| formula | system | method | remark | result |
|---|---|---|---|---|
| a-Si₃N₄ slab terminated by NH₂ (4.3 nm⁻²) and NH (4.3 nm⁻²) | reaction N-H* + MoO2Br2 → N-MoO2Br* + HBr at a full inhibitor layer of acetylacetone (enol) (bound by Hacac + NH2* → C5H7O2* + NH3; 3.4 per nm²), 10 Pa gas pressure, 1.16 nm² cell | transition-state theory on optB88-vdW//r2SCAN+rVV10 | not checked against measurements; its edge-sharing tetrahedra may be unusually reactive; one patch of a glass that a learned potential made; other bonds change too; the separated products may be too high; the slab has a lower form; with estimated vibrations | Arrhenius activation energy for desorption of the gaseous product at 400 °C 0.54 eV; log10(k_des/s⁻¹) of the gaseous product at 400 °C 11.4 |
| NH₂-covered SiO₂(101) in the α-cristobalite phase with an areal density of 4.9 NH₂/nm² | reaction N-H* + SiMe3(NMe2) → N-SiMe3* + HNMe2 (SiMe3(NMe2) = (dimethylamino)trimethylsilane), 10 Pa gas pressure, 1.63 nm² cell | transition-state theory on optB88-vdW//r2SCAN+rVV10 | not checked against measurements; the slab has a lower form; the surface is metastable, as it has a lower form | Arrhenius activation energy for desorption of the gaseous product at 250 °C 0.39 eV; log10(k_des/s⁻¹) of the gaseous product at 250 °C 12.3 |
| amorphous Al2O3 with 7.2 OH per nm² | reaction OH* + triazole → C2H2N3* + H2O (triazole = 1,2,4-triazole), 1.11 nm² cell, gas at 10 Pa | transition-state theory on rev-vdW-DF2//r2SCAN+rVV10 | not checked against measurements; one patch of a glass that a learned potential made; other bonds change too; the slab has a lower form | Arrhenius activation energy for desorption of the gaseous product at 250 °C 0.57 eV; log10(k_des/s⁻¹) of the gaseous product at 250 °C 11.3 |
| a-HfO₂ with a surface OH coverage of 6.7 per nm² | reaction OH* + Hhfac → hfac* + H2O (Hhfac = hexafluoroacetylacetone (enol)), 10 Pa gas pressure, 1.19 nm² cell | transition-state theory on HSE06-D3(BJ)//r2SCAN+rVV10 | not checked against measurements; one patch of a glass that a learned potential made; other bonds change too; with estimated vibrations | Arrhenius activation energy for desorption of the gaseous product at 250 °C 1.73 eV; log10(k_des/s⁻¹) of the gaseous product at 250 °C -1.5 |
| a-Ta₂O₅ with a surface OH coverage of 4.7 per nm² | reaction C2H3O2* + H2O → AcOH + OH* at a full inhibitor layer of acetic acid (bound by AcOH + OH* → C2H3O2* + H2O; 3.9 per nm²), 10 Pa gas pressure, 1.27 nm² cell | transition-state theory on rev-vdW-DF2//r2SCAN+rVV10 | r2SCAN+rVV10 missed its lab check on layers' densities and losses; one patch of a glass that a learned potential made; the reference surface relaxed to a lower form; the slab has a lower form | Arrhenius activation energy for desorption of the gaseous product at 250 °C 1.29 eV; log10(k_des/s⁻¹) of the gaseous product at 250 °C 5.5; log10 of the reactive sticking probability at 250 °C -4.2 |